Computed values

| Compound | Space group | Case | Theory | Electron affinity [eV] |
|---|---|---|---|---|
| Ba₂LaSbO₆ | R-3 | (01-12)-oriented surface, top layer O, then 2 Ba, from the bulk band edges | HSE | -0.89 |